Simulation summary

PBEsol+DMFT run on tetragonal MnPd9Ag2 (P4/mmm, #123), Co atom occupying a Pd lattice site (site 1 of 4), 1 in 18 finished: maximum PM-phase persistent d-shell moment = 3.984 μ_B, maximum equal-time d-shell moment = 4.067 μ_B
r²SCAN+D3(BJ) run on rhombohedral HfZrSnSe6 (R3, #146) finished: average volume per atom = 26.0 Å^3/atom
hybrid DFT (HSE06) run on monoclinic BaSrIr2Rh4In8 (P2/m, #10) finished: average volume per atom = 22.1 Å^3/atom
r²SCAN+rVV10 run on tetragonal SrCo2N2(100) surface (I4/mcm, #140), 12.0 Å film finished: WF = 3.34 eV
HSE12s run on ReAl12 (Im-3), (001) surface, 11.2 Å film (remark: doubtful: it includes the strain energy of another functional's geometry) finished: E_surf = 1.35 J/m^2
rMS-RPBEl run on YbOs2 (P63/mmc) finished: DOS near E_F (about ±0.4 eV) = 0.958 states/eV per atom
BLYP run on rhombohedral Sc5SeS4 (R-3m, #166), Br atom occupying a Se lattice site, 1 in 4 finished: DOS near E_F (about ±0.4 eV) = 0.571 states/eV per atom
hybrid DFT (HSE06) run on TiWCu, (100) film, about 8 Å thick (on the ordered crystal's own axes), with Pt for the outermost Cu finished: WF = 4.06 eV
DFT (LDA) run on rhombohedral Y2Ga2Se (R-3m, #166) finished: DOS near E_F (about ±0.2 eV) = 0.239 states/eV per atom
DFT-PBEsol run on BaMgSe2O8 (R-3) finished: bulk elastic modulus = 50 GPa
DFT-PBEsol run on Ta2WCu (P4/mmm), (110) surface, 4.6 Å film finished: DOS near E_F (about ±0.2 eV) = 0.913 states/eV per atom
hybrid DFT (HSE06) run on monoclinic PtPd3Sb (C2/m, #12), In atom occupying a Pd lattice site (next to 6 Pd, 1 Pt and 5 Sb), 1 in 18 finished: substitutional energy = 0.64 eV
OFR2 run on monoclinic HfZrGe2O8 (Pm, #6), neutral antisite Ge on the Hf sublattice, 48-atom cell, from the pure elements (remark: doubtful: it includes the strain energy of another functional's geometry) finished: defect formation energy = 6.00 eV
rev-vdW-DF2 run on 1T-platinum disulphide, Be atom occupying a Pt lattice site, 1 in 9 finished: substitutional energy = 0.56 eV
DFT-PBEsol run on monoclinic Ni4Au2Sn7(100) surface (C2/m, #12), 19.7 Å film finished: E_surf = 1.00 J/m^2
DFT-PBEsol run on monoclinic BaMg2Sb2 (C2/c, #15), neutral antisite Mg on the Sb sublattice, 40-atom cell, from the pure elements (remark: doubtful) finished: defect formation energy = 2.95 eV
DFT (r2SCAN) run on rhombohedral YC3O6H3 (R3m, #160), neutral vacancy on the H sublattice, 26-atom cell finished: total spin magnetic moment of the cell = 1 μ_B, largest local spin magnetic moment μ_spin = 0.235 μ_B
DFT-PBEsol run on orthorhombic Au8In2Ge(001) surface (Immm, #71), 17.7 Å film finished: WF = 4.65 eV
r²SCAN+D4 run on rhombohedral In4Ga3As6Sb (R3m, #160), neutral antisite Sb on the In sublattice (site 4 of 4), 42-atom cell (remark: doubtful) finished: total spin magnetic moment of the cell = 0.248 μ_B, largest local spin magnetic moment μ_spin = 0.058 μ_B
hybrid DFT (HSE06) run on Tc2P3, (100)-oriented film, about 10 Å thick, with Sb for the outermost P finished: computed VBM–CBM gap = 0.00 eV
hybrid DFT (HSE06) run on orthorhombic HgZn2S3(010) surface (Fdd2, #43), 17.6 Å film finished: computed VBM–CBM gap = 2.40 eV
vdW-DF2 run on cubic ZnCr2Te4 (Fd-3m, #227), neutral antisite Zn on the Cr sublattice, 28-atom cell finished: DOS near E_F (about ±0.4 eV) = 0.282 states/eV per atom, spin polarisation near the Fermi level = 43.41 %, total spin magnetic moment of the cell = 20.41 μ_B, largest local spin magnetic moment μ_spin = 3.289 μ_B
r²SCAN+SOC run on hexagonal BaZnSn(11-20) surface (P63/mmc, #194), 7.0 Å film finished: WF = 3.39 eV
SG4 run on hexagonal Zr3Au3Cu2 (P-62m, #189), Nb atom occupying a Zr lattice site, 1 in 9 (remark: doubtful: it includes the strain energy of another functional's geometry) finished: substitutional energy = 1.07 eV